Cs2PbCoBr6 (#12) by r²SCAN+U+rVV10 shifted to the HSE06 gap => principal refractive index at 589 nm (10° from b) 1.93, refractive index at 589 nm for light polarized at 15° to a 1.93, refractive index (589 nm, 5° from c) 2.01